Simulation summary

copper(I) tetracyanoborate in P-43m, (110) face; r2SCAN+rVV10; surface energy per unit area: 0.4 J/m²
bismuth oxyselenide in I4/mmm, (101) face; r2SCAN+rVV10; surface energy per unit area: 0.7 J/m²